Simulation summary

Within r²SCAN, Zn2Ni3MnO8 (space group R-3m, #166) is found to have a density of 5.85 g/cm³, an energy above competing phases of 9 meV/atom, a cohesive energy of 4.56 eV/atom and a states at Fermi level of 0.30 per eV per atom. ErMo2Al4C (space group I4/mmm, #139) was studied in r²SCAN, where its density equals 6.31 g/cm³, its energy above competing phases equals 250 meV/atom and its states at Fermi level equals 0.51 per eV per atom. Cu3Cl4 (space group P21/c) was studied in r²SCAN, where its density equals 3.80 g/cm³, its cohesive energy equals 3.06 eV/atom and its states at Fermi level equals 0.322 per eV per atom. Within r²SCAN, Mg2IrH7 (space group R-3m, #166) is found to have a density of 4.07 g/cm³ and a cohesive energy of 3.07 eV/atom.